A (010)-oriented surface of monoclinic OsRe₂I₉ (osmium rhenium iodide) in P2₁/m (slab: large) was studied in the study of adsorption in HSE06+D4 (starting from r2SCAN+rVV10's structures), where its adsorption energy of CO by HSE06+D4 equals -0.63 eV.
Within the study of adsorption in HSE06+D4 (starting from r2SCAN+rVV10's structures), a (130)-oriented surface of orthorhombic BaHfSe₃ (barium hafnium selenide) in Cmcm is found to have an adsorption energy of CO by HSE06+D4 of -0.80 eV.
The (010) surface of Nb6I13F in Cmc21 (slab: large) was studied in the study of adsorption in HSE06+D4 (starting from r2SCAN+rVV10's structures), where its adsorption energy of CO by HSE06+D4 equals -0.84 eV.
A (110)-oriented surface of monoclinic AgZn₃Pd(PO₄)₃ in C2/c (slab: large) was studied in the study of adsorption in HSE06+D4 (starting from r2SCAN+rVV10's structures), where its adsorption energy of CO by HSE06+D4 equals -0.92 eV.
A (111)-oriented surface of triclinic Ni(C₄H₆N₈)(N₃)₂ in P1̄ was studied in the study of adsorption in HSE06+D4 (starting from r2SCAN's structures), where its adsorption energy of CO by HSE06+D4 equals -0.01 eV.
The (100) surface of PdSe in P42/mbc was studied in the study of adsorption in HSE06+D4 (starting from r2SCAN's structures), where its adsorption energy of CO by HSE06+D4 equals -1.27 eV.
Within the study of adsorption in HSE06+D4 (starting from r2SCAN's structures), a (110)-oriented surface of tetragonal BiCuCl₄ (bismuth copper chloride) in P4₁22 (slab: large) is found to have an adsorption energy of CO by HSE06+D4 of -0.68 eV.
A (101̄)-oriented surface of monoclinic ordered CuGaGe₀.₅Si₀.₅S₄ in C2 was studied in the study of adsorption in HSE06+D4 (starting from r2SCAN's structures), where its adsorption energy of CO by HSE06+D4 equals -0.79 eV.
Within the study of adsorption in HSE06+D4 (starting from r2SCAN's structures), a (0001)-oriented surface of hexagonal Ag₂MnTeO₆ in P6₃22 is found to have an adsorption energy of CO by HSE06+D4 of -0.83 eV.
A (100)-oriented surface of orthorhombic BaHfS₃ (barium hafnium sulfide) in Pnma (slab: large) was studied in the study of adsorption in HSE06+D4 (starting from r2SCAN+rVV10's structures), where its adsorption energy of CO by HSE06+D4 equals -0.73 eV.
Within the study of adsorption in HSE06+D4 (starting from r2SCAN's structures), a (100)-oriented surface of cubic Th-Pd-Sn compound ThPdSn in F4̄3m (slab: large) (remark: at this coverage) is found to have an adsorption energy of CO by HSE06+D4 of -1.47 eV.
A (110)-oriented surface of α-NiMoO₄ in C2/m (slab: large) was studied in the study of adsorption in HSE06+D4 (starting from r2SCAN+rVV10's structures), where its adsorption energy of CO by HSE06+D4 equals -0.49 eV.